First-principles data

DFT (r2SCAN) gives BaCaIrZn6 (P3m1) (remark: doubtful: the cell and its end members may not have kept one structure) an energy of mixing from Ca2IrZn6 and Ba2IrZn6 in the P-3m1 structure of 46.20 meV/atom.